DFT (PBEsol) predicts that Br_Se (site 1 of 2) in Mg2SSe [#160] (substitution level 1/8) has a substitutional energy of 1.53 eV.
DFT (PBEsol) predicts that Sn_Ti in HfTiN2 (hafnium titanium nitride) [#59] (substitution level 1/8) has a substitutional energy of 6.42 eV.
DFT-LDA gives P substituting for Ge (site 5 of 5) in Ge5Si7 [R3] (1 in 10) (remark: doubtful: it includes the strain energy of another functional's geometry) a substitutional energy of 0.25 eV.
MACE-MPA-0 (machine-learned potential) gives Zr_Ti (site 2 of 2) in LiTi3S6 (lithium titanium sulfide) [#164] (substitution level 1/9) (remark: doubtful: it includes the strain energy of another functional's geometry) a substitutional energy of -0.46 eV.